formula & space group & case & theory & remark & result \\
\hline
asymmetric 40.5° grain boundary (5 -14 3)/(-5 -13 6) (Σ23) in fcc Rh & - & - & r2SCAN & - & largest Voronoi-vertex distance to the nearest nucleus 2.18 angstrom \\
abstraction SiH3CH3(g) + OH(g) → SiH3CH2(g) + H2O(g) & - & - & ωB97M-V//ωB97X-D3(BJ) & this method missed its lab check on activation energies & enthalpy of activation at 298 K (doublet pathway, from separated reactants) 5.3 kJ mol⁻¹ \\
Ca/Hf co-substituted wurtzite GaN with cation-site fractions of 16.7% Ca and 16.7% Hf & - & (0001) film, εxx = εyy = -2%, single SQS cell (Ga32Ca8Hf8N48) & r2SCAN+rVV10 & - & mean in-plane Born effective charge of N (plane normal to c) -2.75 e; Z*33(N), mean, with axis 3 along c -2.87 e \\
gaseous GeMe3(OAc) & - & name: (acetato)trimethylgermane & r2SCAN-D4//ωB97X-D3(BJ) & not checked against measurements; the ion is at best metastable & AEA (anion consists of loosely bound fragments) -0.62 eV; vertical photodetachment energy of the anion (loosely associated fragments) 2.75 eV \\
SiH2I2 on the bare p(2×2)-reconstructed Si(100) surface with buckled dimers & - & coverage 0.85 per nm², reacted: split into SiH2I (on Si) and I (on Si), 1 I-Si bond opened & rev-vdW-DF2//r2SCAN+rVV10 & the same calculation in r2SCAN+rVV10 missed its lab check; other products may be lower & reactive adsorption energy relative to the gas-phase molecule (negative = exothermic) -2.83 eV \\
InGaZnO4 & P2/m & Li_Zn–H_i, Ga and Zn ordered in rows, charge 0, atom: O with 1 H at 1.00 Å, 1 Ga at 1.91 Å, 1 Zn at 2.03 Å and 1 Li at 2.08 Å, 1.0 Å from the defect & PBEsol ΔSCF on r2SCAN geometries & such values missed their lab check & O 1s binding energy shift with respect to the corresponding site in the pristine bulk 1.20 eV; O 1s core-level shift with respect to the site-averaged pristine bulk value 1.30 eV \\
clean Si(001)-2×1, with one As atom in the nearest like top site that isn't bonded to the site & - & reaction PH3(g) → PH2* + H* (dissociative adsorption) at the two atoms of one dimer (bare Si and bare Si), 2.36 nm² cell & RPBE//r2SCAN+rVV10 & not checked against measurements & reaction energy from separated reactants to product -1.83 eV \\
bare (100) facet of CaO & - & reaction Ca* + AlCl3(g) → [1 Al in Ca's place, with 1 Cl adsorbed]* + CaCl2(g) at a top Ca atom (originally bonded to 5 O), 1.37 nm² surface cell & RPBE//r2SCAN+rVV10 & not checked against measurements & ΔE of the conversion reaction -1.06 eV \\